## warwickite-type MgGaO4B, temperature: 900, bands: hse06, doping: 19
Boltzmann transport at a constant relaxation time (r²SCAN's bands fitted to HSE06's, with spin-orbit coupling) results
p-type Seebeck coefficient S (10¹⁹ cm⁻³, 900 K, CRTA): 575 μV K⁻¹
transport effective mass at a hole density of 10¹⁹ cm⁻³ and 900 K: 4.10 m_0
Fermi surface complexity factor at a hole concentration of 10¹⁹ cm⁻³ and 900 K: 0.6
p-type power factor maximised over carrier concentration at 900 K for a 10 fs scattering time: 19.5 μW/(cm K²)
doping-optimized p-type power factor along the most favorable axis at 900 K for a 10 fs scattering time: 34.0 μW/(cm K²)
ratio of the maximum p-type power factor along the best axis to the worst-axis power factor at the same carrier concentration and 900 K: 13.7

## MgBeSi2P4 in I-4, temperature: 900, bands: hse06, doping: 19
Boltzmann transport at a constant relaxation time (r²SCAN's bands fitted to HSE06's, with spin-orbit coupling) results
p-type Seebeck coefficient S (10¹⁹ cm⁻³, 900 K, CRTA): 561 μV K⁻¹
transport effective mass at a hole density of 10¹⁹ cm⁻³ and 900 K: 0.83 m_0
Fermi surface complexity factor at a hole concentration of 10¹⁹ cm⁻³ and 900 K: 5.6
p-type power factor maximised over carrier concentration at 900 K for a 10 fs scattering time: 101.0 μW/(cm K²)
doping-optimized p-type power factor along the most favorable axis at 900 K for a 10 fs scattering time: 106.8 μW/(cm K²)
ratio of the maximum p-type power factor along the best axis to the worst-axis power factor at the same carrier concentration and 900 K: 1.1